When B6N2P2SbAs [P1] is calculated with HSE06, the volume is 11.8 Å³/atom.

We ran PET-OMAD-S (machine-learned potential) on Cd3Hg2ZnS6 [P3m1] and found that its elastic constant C44 is 14.26 GPa, its Poisson's ratio (Hill average) is 0.376, its longitudinal speed of sound in a polycrystal is 3.784 km/s, its transverse speed of sound in a polycrystal is 1.686 km/s and its elastic Debye temperature is 196.3 K.